Computed values

Formula	Symmetry	System	Method	Result
CoNiCu3	R3m	(11-20) surface, 5.0 Å film	HSE06	average DOS within approximately ±0.2 eV of the Fermi level 0.244 states/eV per atom; near-EF spin polarization -24.43 %; highest spin magnetic moment among all atomic sites 2.079 Bohr magnetons
(110) CoRuMgSi surface	F-43m, no. 216	10.3 Å film	HSE06	average DOS within approximately ±0.2 eV of the Fermi level 0.332 states/eV per atom